[HSE06] Ge₃Se₅O (space group P1): ΔE_mix vs. P3121 GeO₂ and P3121 GeSe₂ = 52.40 meV/atom